Computed values

formula; space group; method; remark; Pugh ratio (K/G); compressional wave velocity [km/s]; sound velocity vT (shear mode) [km/s]; Debye sound velocity vD [km/s]; Debye temp. [K]; glass limit of κ_lat [W m-1 K-1]
In1 La1 Sr1; P6₃/mmc, #194; DFT (r2SCAN); metallic, and in good metals electrons carry most of the heat; 1.44; 3.52; 2.11; 2.34; 213; 0.41